Calculated properties

The recoil ejection of MoBr from the surface of (110) surface of molybdenum, initially bare, with 1.2 bromine atoms added per square nanometer (kick along the outward normal to the group MoBr as a whole with ligands that it shared with its neighbours, which has 10 Mo-Mo and 2 Br-Mo bonds to the surface and whose Mo lies 2.09 Å below the highest atom, 0.84 nm² cell at 0 K) was studied in r2SCAN molecular dynamics (remark: not checked against measurements), where its kinetic energy left in the outward centre-of-mass motion of MoBr once free of the surface, estimated for a recoil of 9.467 eV equals 0.04 eV, its kinetic energy left in the outward centre-of-mass motion of MoBr once free of the surface, estimated for a recoil of 9.988 eV equals 0.53 eV and its kinetic energy left in the outward centre-of-mass motion of MoBr once free of the surface, estimated for a recoil of 11.92 eV equals 2.60 eV.